Simulation summary

Within r2SCAN+rVV10, an F atom (bonded to Ti of the surface; one of 2 alike) of reacted XeF2 (split into Xe (with no bond to the surface) and 2 × F (on Ti)) on NH/TiN(111) (1 ML, bulk-continuation N sites) (coverage 1.08 per nm²) (remark: an idealized termination; other products may be lower) is found to have a bond length F-Ti (to the surface) of 1.85 Å and a height above the adsorbate-free surface's top heavy atom of 2.3 Å.